Calculations on MoPd₄ (10-11) in R-3m (film 4.7 angstroms in thickness) with HSE03 (remark: doubtful) yield a DOS near EF (about ±0.2 eV) of 0.694 states/eV per atom.
With DFT (r2SCAN), we obtain for ZrRh₂ (100) in Pnma (film 11.1 angstroms in thickness) a DOS near EF (about ±0.2 eV) of 0.781 states/eV per atom.
With AM05, we obtain for a (110) surface slab of Co₂Pt (~7 Å thick ({100} of the parent cubic lattice), outermost Co replaced by Fe) a DOS near EF (about ±0.2 eV) of 1.208 states/eV per atom, a spin polarization around the Fermi energy of -54.74 % and a largest on-site spin moment of 2.928 μ_B.
Calculations on the (10-10) surface of TaMoAs2 in P-3m1 (8.6 Å film) with DFT-PBEsol yield a DOS near EF (about ±0.2 eV) of 0.778 states/eV per atom.
Calculations on NbMo (311) in Fd-3m (film 7.7 angstroms in thickness) with r²SCAN+rVV10 yield a DOS near EF (about ±0.2 eV) of 0.954 states/eV per atom.
With DFT (LDA), we obtain for a (001) film of Sc2GaSn3 (about 8 Å thick (on the ordered crystal's own axes), with Ge for the outermost Sn) (remark: doubtful) a DOS near EF (about ±0.2 eV) of 0.954 states/eV per atom.
With hybrid DFT (HSE06), we obtain for Mg₂Au₂Ag in P4/mbm a DOS near EF (about ±0.2 eV) of 0.278 states/eV per atom.
Calculations on the (11-20) surface of IrPd5 in P-6m2 (4.1 Å film) with r²SCAN+SOC yield a DOS near EF (about ±0.2 eV) of 1.712 states/eV per atom.
With HSE12s, we obtain for the (11-20) surface of MgYbGa4 in P-6m2 (10.9 Å film) a DOS near EF (about ±0.2 eV) of 0.351 states/eV per atom.
Calculations on the (110) surface of Sc2IrAl in P4/mmm (9.3 Å film) with hybrid DFT (HSE06) (remark: doubtful: the k-mesh, or the interpolation on it, may be too coarse) yield a DOS near EF (about ±0.2 eV) of 0.450 states/eV per atom.
Calculations on Ta₃Cr (110) in P4/mmm (film 6.7 angstroms in thickness) with DFT-PBEsol yield a DOS near EF (about ±0.2 eV) of 1.325 states/eV per atom.
With BEEF-vdW, we obtain for ScCr₆Ge₆ (10-11) in P6/mmm (film 3.8 angstroms in thickness) (remark: doubtful: the cells may be in different spin or electronic states, so their differences needn't come from the stated change) a DOS near EF (about ±0.2 eV) of 0.556 states/eV per atom.
With hybrid DFT (HSE06), we obtain for Zr₈Cu in I4/mmm a DOS near EF (about ±0.2 eV) of 0.987 states/eV per atom.
With DFT (r2SCAN), we obtain for Sc₂TiMnSi₂ (001) in P-4m2 (film 14.1 angstroms in thickness) (remark: doubtful) a DOS near EF (about ±0.2 eV) of 0.508 states/eV per atom, a spin polarization around the Fermi energy of -22.77 % and a largest on-site spin moment of 3.118 μ_B.
Calculations on a 2D form of TaSiTe in P4/nmm (1-layer-thick film) with HSE06+D3(BJ) yield a DOS near EF (about ±0.2 eV) of 0.338 states/eV per atom.
With r²SCAN+SOC, we obtain for ordered HfAs₀.₅P₀.₅ (11-20) in R3m (film 5.5 angstroms in thickness) a DOS near EF (about ±0.2 eV) of 0.419 states/eV per atom.
Calculations on Ni₃In (100) in I4/mmm (film 5.7 angstroms in thickness) with BEEF-vdW (remark: doubtful: the average over energy may be far from the value at the Fermi level itself, and can even change the other way) yield a DOS near EF (about ±0.2 eV) of 1.499 states/eV per atom.
Calculations on La₆Ru₂Zn (010) in C2/m (film 5.2 angstroms in thickness) with DFT (r2SCAN) yield a DOS near EF (about ±0.2 eV) of 0.962 states/eV per atom.
With DFT (r2SCAN), we obtain for a (001) surface slab of MnSi₂ (thickness ≈ 15 Å) a DOS near EF (about ±0.2 eV) of 0.347 states/eV per atom, a spin polarization around the Fermi energy of -32.29 % and a largest on-site spin moment of 2.409 μ_B.
Calculations on the (100) surface of FeCo8 in I4/mmm (14.8 Å film) with DFT (r2SCAN) yield a DOS near EF (about ±0.2 eV) of 0.817 states/eV per atom, a spin polarization around the Fermi energy of -68.28 % and a largest on-site spin moment of 2.806 μ_B.
With DFT (r2SCAN), we obtain for a (001) film of Hf4VC5 (about 11 Å thick ({100} on the underlying cubic axes)) (remark: doubtful) a DOS near EF (about ±0.2 eV) of 0.255 states/eV per atom.
Calculations on Ti₄Al₅ (110) in I4/mmm (film 18.3 angstroms in thickness) with DFT (r2SCAN) yield a DOS near EF (about ±0.2 eV) of 0.833 states/eV per atom.
Calculations on CaRuCoSi₂ (100) in I-4m2 (film 6.0 angstroms in thickness) with DFT-PBEsol yield a DOS near EF (about ±0.2 eV) of 0.807 states/eV per atom.
Calculations on Ir₅Pd (10-10) in P-3m1 (film 7.0 angstroms in thickness) with DFT (r2SCAN) (remark: doubtful) yield a DOS near EF (about ±0.2 eV) of 1.143 states/eV per atom.
Calculations on a 2D form of PtTa₂S₄Se₂ in C2/m (2-layer) with v2-sregTM yield a DOS near EF (about ±0.2 eV) of 0.162 states/eV per atom.
With DFT (r2SCAN), we obtain for MnAlSi (001) in P4/nmm (film 22.8 angstroms in thickness) a DOS near EF (about ±0.2 eV) of 0.352 states/eV per atom, a spin polarization around the Fermi energy of 27.53 % and a largest on-site spin moment of 2.384 μ_B.
Calculations on Ca₃Mg₄ in I4/mmm with r²SCAN-L (remark: doubtful) yield a DOS near EF (about ±0.2 eV) of 0.556 states/eV per atom.
Calculations on Au₃InSb₂ (100) in I4/mmm (film 7.9 angstroms in thickness) with DFT (LDA) (remark: doubtful) yield a DOS near EF (about ±0.2 eV) of 0.603 states/eV per atom.
With r²SCAN+D3(BJ)-ATM, we obtain for HfZr₂NbN₄ (110) in P4/mmm (film 9.0 angstroms in thickness) a DOS near EF (about ±0.2 eV) of 0.306 states/eV per atom.
With rev-vdW-DF2, we obtain for ordered Ba₀.₅Sr₀.₂₅Ca₀.₂₅ (11-20) in R3m (film 8.3 angstroms in thickness) (remark: doubtful: the cells may differ in a second way, such as a distortion that only some of them made, so their differences needn't come from the stated change) a DOS near EF (about ±0.2 eV) of 1.415 states/eV per atom.
Calculations on UPS in P4/nmm with hybrid DFT (HSE06) yield a DOS near EF (about ±0.2 eV) of 0.294 states/eV per atom, a spin polarization around the Fermi energy of 22.50 % and a largest on-site spin moment of 1.880 μ_B. In experiments on UPS (P4/nmm), the ordered moment is 1.6 μB (ZrSiS type, for U).
Calculations on GaAl₅ in P-3m1 with DFT-PBEsol yield a DOS near EF (about ±0.2 eV) of 0.396 states/eV per atom.